DFT results

Zn2Ge2P3As [C2] | PBEsol | E_form -0.2 eV per atom
Hg2CdSeTe2 [P3m1] | HSE06 | E_form -0.4 eV per atom
NiCu [Pmma] | AM05 (remark: doubtful: it includes the strain energy of another functional's geometry) | E_form 0.1 eV per atom
Ba2SrNBi [P4/mmm] | PBEsol | E_form -0.9 eV per atom
PtSe2O8 [C2/m] | r2SCAN+D3(BJ) (remark: doubtful: it relaxed to a cell whose proportions differ from the given one's by over 8%) | E_form -0.5 eV per atom
Ti2LaKO6 [P4/mmm] | mBEEF | E_form -3.3 eV per atom
LiHfNO [Pmmn] | SCAN+rVV10 | E_form -2.5 eV per atom
Mo2SiGe [Cmmm] | r2SCAN | E_form 0.1 eV per atom
Hg2SeTe [P3m1] | r2SCAN | E_form -0.2 eV per atom
Cd4Al2PNO4 [Cm] | MACE-MPA-0 (machine-learned potential) | E_form -1.2 eV per atom
SnRe3S6Se2 [P3m1] | r2SCAN+D3(BJ)-ATM+SOC (remark: doubtful: it includes the strain energy of another functional's geometry) | E_form -0.3 eV per atom
LiK2P [R3m] | LDA | E_form -0.4 eV per atom
CsHgSb [R3m] | PBEsol | E_form -0.3 eV per atom
L21 AlCo2V | r2SCAN+rVV10 | E_form -0.5 eV per atom
Hg5S4Se [I-4] | PBEsol | E_form -0.2 eV per atom
MgGeBi2 [I-42d] | PBEsol | E_form 0.1 eV per atom
Ni2ScP2 [P-3m1] | LDA | E_form -1.0 eV per atom
BiNaSe2 [R3m] | HSE06 (remark: doubtful: it includes the strain energy of another functional's geometry) | E_form -0.8 eV per atom
GaAgZr [I4mm] | HSE06 | E_form -0.3 eV per atom
Be2BaPAs [I4mm] | PET-OMAD-S (machine-learned potential) | E_form -0.7 eV per atom
Cd4MgTe5 [Imm2] | PET-OMat-S (machine-learned potential) | E_form -0.5 eV per atom
AlAuHf [F-43m] | r2SCAN | E_form -0.6 eV per atom
AgRbBr2 [R-3m] | PBEsol+D3(BJ) | E_form -1.2 eV per atom
Zr2ScGe6 [P6/mmm] | PET-OMat-S (machine-learned potential) | E_form -0.2 eV per atom